Calculations on Se on O's site in monoclinic ZrO2 (space group P21/c) (on the O site with 3 Zr neighbours at a mean 2.09 Å, net spin 0 μB at charge +8 and 1 μB at charge +7) with r²SCAN (remark: it has rearranged away from the named sites; one charge is never the lowest (negative U); an unsure charge correction; the host also self-traps holes; such energies were too low in their lab check) yield an optical ionization energy (vertical) for hole detrapping from charge +8 of 2.09 eV.